{"formula": "hydrogen-terminated silicon (110) with one Si-H bond per top-layer atom", "case": "etch step (*Si)(*SiH)2Si• + CH3Cl(g) → (*Si)(*SiH)2SiCl + CH3(g) (the dangling bond taking Cl from CH3Cl), A_cell = 1.25 nm²", "xc": "r²SCAN+rVV10", "zero-point correction to the activation barrier (from the adsorbed state) [eV]": -0.06, "zero-point correction to the transition-state energy (relative to the separated reactants) [eV]": -0.05, "zero-point correction to the adsorption energy before reaction [eV]": 0.01, "zero-point correction to the reaction energy (from the separated reactants to the separated products) [eV]": -0.17}